DFT results

LDA run on MoC, (11-20) film, about 7 Å thick, with Ge for the outermost C finished: work function = 4.91 eV
RPBE run on cobalt metal in Fm-3m, (111) surface, 4.0 Å thick layer (remark: doubtful) finished: work function = 4.99 eV [observed: Co (fcc, Fm-3m): work function = 5 eV]
r²SCAN+rVV10 run on B11 AgZr, (001) surface, 13.1 Å thick layer finished: work function = 4.14 eV
PBEsol run on BaTaS3 in P63/mmc, (10-10) surface, 5.9 Å film finished: work function = 2.90 eV
LDA run on α-molybdenum monoboride, (110) surface, 6.5 Å thick layer finished: work function = 4.97 eV
PBEsol run on SnCu3 in P6_3/mmc, (0001) surface, 8.6 Å thick layer finished: work function = 4.50 eV
PBE run on TiGeSi in C2/c, (010) surface, 8.4 Å film finished: work function = 4.45 eV
r²SCAN run on tin(II) oxide, point defect In_Sn in a sheet, 25% In substitution (remark: doubtful) finished: work function = 4.79 eV